Calculations on gas-phase ZnClI fragmenting into ZnCl and atomic iodine with B2GP-PLYP-D3(BJ)//ωB97X-D3(BJ) (remark: not checked against measurements) yield a 0 K bond dissociation energy of 3.22 eV.